compound, system, functional, remark, Arrhenius activation energy of molecular desorption (250 °C) [eV], log10 of the rate constant of molecular desorption in s⁻¹ (150 °C), log10 of the rate constant of molecular desorption in s⁻¹ (250 °C), log10 of the rate constant of molecular desorption in s⁻¹ (350 °C)
amorphous HfO2 with 6.7 OH per nm², "tetraisopropoxohafnium adsorbed on a full inhibitor layer of aniline (bound by aniline + OH* → C6H6N* + H2O; 4.2 per nm²), 1.19 nm² cell", transition-state theory on ωB97M-V//r²SCAN+rVV10, not checked against measurements; crowded by its periodic images; one patch of a glass that a learned potential made; with estimated vibrations, 1.11, 6.6, 9.2, 10.9